{"compound": "silica", "system": "film, in (001) orientation,, thickness ≈ 9 Å, Te substituted for the outermost O", "method": "PBE+D3", "VBM depth below vacuum [eV]": 5.56}
{"compound": "monoclinic Bi2 Ni3 Sn2", "space_group": "C2/m, monoclinic", "method": "GGA-PBEsol", "DOS within ~0.2 eV of EF [states/eV per atom]": 0.452, "arithmetic mean of the Voigt and Reuss shear moduli [GPa]": 39.62, "modulus of elasticity (Hill average) [GPa]": 105.0}
{"compound": "bcc molybdenum", "method": "DFT-LDA", "DOS within ~0.2 eV of EF [states/eV per atom]": 0.644, "mean Fermi velocity ⟨vF⟩ [10⁵ m/s]": 7.671}
{"compound": "(110) monoclinic magnesium metavanadate surface", "space_group": "C2/m, monoclinic", "system": "9.8 Å thick film", "method": "DFT-LDA", "remark": "doubtful: it includes the strain energy of another functional's geometry", "surface energy per unit area [J m⁻²]": 0.80}
{"compound": "tetragonal ordered Cs0.25K0.5Rb0.25I0.5Br0.5", "space_group": "I-4m2, tetragonal", "system": "neutral Cs antisite on the K site (next to 2 Br and 4 I), 32 atoms per supercell", "method": "HSE03", "calculated maximum gap around the Fermi energy [eV]": 4.602, "calculated E_LUMO − E_HOMO [eV]": 4.602}
{"compound": "monoclinic ordered W0.5Mo0.5S1.5Se0.5", "space_group": "Cm, monoclinic", "method": "PET-OMAD-S+D3(BJ) (machine-learned potential)", "mean atomic volume [Å3/atom]": 16.9}
{"compound": "cerium(III) oxide", "system": "film, in (0001) orientation,, thickness ≈ 12 Å, Se substituted for the outermost O", "method": "GGA-PBEsol", "work function φ [eV]": 5.39}
{"compound": "trigonal ordered PtS0.4Se1.6", "space_group": "P-3m1, trigonal", "system": "neutral Se antisite on the S site, 45-atom cell, chemical potentials of the pure elements", "method": "optB88-vdW", "remark": "doubtful: it includes the strain energy of another functional's geometry", "defect formation energy [eV]": 0.42}